Calculations on a neutral nickel-on-copper antisite defect (NiCu) in Ni2CuZn (Fm-3m) (32-atom supercell, referenced to the pure elements) with DFT-PBEsol yield a formation energy of 0.2 eV. Calculations on a neutral magnesium-on-zirconium antisite defect (MgZr) in ordered MgZr0.5Ti0.5S3 (R3) (40-atom supercell, referenced to the pure elements) with RPBE (remark: doubtful: it includes the strain energy of another functional's geometry) yield a formation energy of 3.8 eV.